Simulation summary

We ran r2SCAN on ordered Zr0.75Hf0.25O2 in No. 25 and found that its density is 7.160 g/cm³, its mean distance to the nearest neighbour is 2.068 Å, its lattice constant a is 3.593 Å, its lattice constant b is 7.184 Å, its lattice constant c is 5.212 Å and its mean distance from the Hf site to its 4 nearest neighbours is 2.058 Å.

We ran r2SCAN on V2Pd in Cmmm and found that its density is 8.349 g/cm³, its mean distance to the nearest neighbour is 2.522 Å, its lattice constant a is 4.319 Å, its lattice constant b is 12.96 Å and its lattice constant c is 2.961 Å.

When WSiC2 in P63mc is calculated with r2SCAN, the density is 8.404 g/cm³, the mean distance to the nearest neighbour is 1.935 Å, the lattice constant a is 3.098 Å, the lattice constant c is 11.22 Å and the mean distance from the W site to its 4 nearest neighbours is 2.058 Å.

We ran PBEsol on GaIn3P3As in No. 6 and found that its density is 4.891 g/cm³, its mean distance to the nearest neighbour is 2.469 Å, its lattice constant a is 7.134 Å, its lattice constant b is 4.109 Å, its lattice constant c is 7.151 Å and its β of the conventional cell is 109.5 °.

We ran r2SCAN on Al2ZrTaN4 in No. 10 and found that its density is 8.065 g/cm³, its mean distance to the nearest neighbour is 2.084 Å, its lattice constant a is 5.124 Å, its lattice constant b is 2.955 Å, its lattice constant c is 5.472 Å and its β of the conventional cell is 108.2 °.

When HMnOBr in No. 36 is calculated with r2SCAN, the density is 4.266 g/cm³, the mean distance to the nearest neighbour is 1.719 Å, the lattice constant a is 3.588 Å, the lattice constant b is 6.207 Å, the lattice constant c is 10.62 Å and the mean distance from the Br site to its 6 nearest neighbours is 2.747 Å.

We ran r2SCAN on NaAu2PO4 in No. 121 and found that its density is 7.861 g/cm³, its mean distance to the nearest neighbour is 1.866 Å, its lattice constant a is 6.098 Å, its lattice constant c is 5.817 Å and its mean distance from the Na site to its 18 nearest neighbours is 3.057 Å.

We ran PBEsol on YFeGa in No. 129 and found that its density is 6.484 g/cm³, its mean distance to the nearest neighbour is 2.544 Å, its lattice constant a is 4.183 Å, its lattice constant c is 6.278 Å and its mean distance from the Ga site to its 4 nearest neighbours is 2.412 Å.